Calculated properties

formula	symmetry	case	method	energy of formation [eV/atom]	experiment
orthorhombic HfZnN2	Pna21, no. 33	-	DFT (r2SCAN)	-1.12	-
cubic PdMnK2F6	Fm-3m, no. 225	-	hybrid DFT (HSE06)	-2.50	-
rhombohedral TiBaO3	-	-	hybrid DFT (HSE06)	-3.23	TiBaO3 (P4mm): formation enthalpy -1659.8 kJ/mol (298 K)
orthorhombic ZrAg2Cs2Te4	C222, no. 21	-	hybrid DFT (HSE06)	-0.95	-
monoclinic FeNiLiO3	C2, no. 5	-	r²SCAN+U	-1.70	-
Nb2Re	I4/mmm	-	DFT (r2SCAN)	-0.29	-
cubic NbTi3	Fm-3m, no. 225	-	DFT (r2SCAN)	0.06	-
tetragonal Ta3NaO8	I-4, no. 82	-	DFT (r2SCAN)	-2.87	-
orthorhombic NiTbSi2	Cmcm, no. 63	-	DFT (PBE)	-0.84	-
double perovskite TiZnLa2O6	-	-	DFT (r2SCAN)	-3.27	-
hexagonal BiCsTe2	P63/mmc, no. 194	-	r²SCAN+rVV10	-0.74	-
Fe4Ni3H3	R3	-	DFT (r2SCAN)	0.03	-
tetragonal Zn4Pt2LiNa	P4/mmm, no. 123	-	DFT (r2SCAN)	-0.45	-
tetragonal Be2NiSi	I4/mmm, no. 139	-	DFT (r2SCAN)	-0.06	-
monoclinic NiCs2Se4	C2/m, no. 12	-	r²SCAN+rVV10	-0.76	-
Li2CuTaSe4	Pma2	-	hybrid DFT (HSE06)	-1.00	-
rhombohedral B4C	-	-	r²SCAN+rVV10	-0.05	formation enthalpy -71.1 kJ/mol (298.15 K)
rhombohedral Al8Ni4Co	R-3m, no. 166	-	DFT (r2SCAN)	-0.52	-
hexagonal Ru3Mn3Si2P	P-62m, no. 189	-	DFT (r2SCAN)	-0.58	-
NiSnO3	R-3	-	DFT (r2SCAN)	-1.53	-
monoclinic GaCd3Sb3	P21/c, no. 14	-	r²SCAN+rVV10	-0.05	-
tetragonal Lu2Ba3O5Te	P4/mmm, no. 123	-	DFT (PBE)	-2.88	-
tetragonal Tl2TeBr6	I4/m, no. 87	-	r²SCAN+rVV10	-0.68	-
orthorhombic FeLiRb2O4	Cmc21, no. 36	-	r²SCAN+U	-1.60	-
Y2Tc3NiB4	P-4m2	no spin	r²SCAN+rVV10	-0.40	-
Cs2CuO2	Ibam	-	DFT (r2SCAN)	-1.03	-
rocksalt LaAs	Fm-3m, no. 225	-	DFT (r2SCAN)	-1.84	formation enthalpy -73 kcal/mol (NaCl structure)
hexagonal Mo3RbS3	P63/m, no. 176	-	r²SCAN+rVV10	-0.95	-
monoclinic TaMnO3F	P21, no. 4	-	r²SCAN+U	-2.97	-
NaBePO4	I-4	-	hybrid DFT (HSE06)	-2.57	-
monoclinic Mn5Na6Se8	C2, no. 5	-	DFT (r2SCAN)	-1.10	-
rhombohedral VMnBaF6	R3, no. 146	-	DFT (PBE)	-2.86	-